## tetragonal Cs2SbCl6 [#141]
r2SCAN+rVV10 results
shortest Sb–Cl distance: 2.43 angstrom
shortest Cs–Cl distance: 3.53 angstrom

## CaBi6O4(AsO4)4 [P-1]
r2SCAN results
shortest As–O distance: 1.69 angstrom
shortest Bi–O distance: 2.11 angstrom
shortest Ca–O distance: 2.35 angstrom

## orthorhombic Ga4Pd2Sr [#62]
r2SCAN results
shortest Pd–Ga distance: 2.48 angstrom
shortest Sr–Ga distance: 3.27 angstrom

## trigonal Pd4Mg2Sc3 [#164]
r2SCAN results
shortest Sc–Pd distance: 2.70 angstrom
shortest Mg–Pd distance: 2.74 angstrom

## orthorhombic PdNa2Br5 [#63]
r2SCAN+rVV10 results
shortest Pd–Br distance: 2.45 angstrom
shortest Na–Br distance: 2.81 angstrom

## orthorhombic AgAc4LiO8 [#65]
r2SCAN results
shortest Ag–O distance: 2.04 angstrom
shortest Li–O distance: 2.14 angstrom
shortest Ac–O distance: 2.47 angstrom

## monoclinic C2H5N4Cl [#4]
r2SCAN+rVV10 results
shortest H–N distance: 1.03 angstrom
shortest C–H distance: 1.08 angstrom
closest N–N contact distance: 1.31 angstrom
shortest H–Cl distance: 2.00 angstrom

## monoclinic Mo3V6Ti [#11]
r2SCAN results
shortest V–Mo distance: 2.58 angstrom
closest V–V contact distance: 2.61 angstrom
shortest Ti–V distance: 2.68 angstrom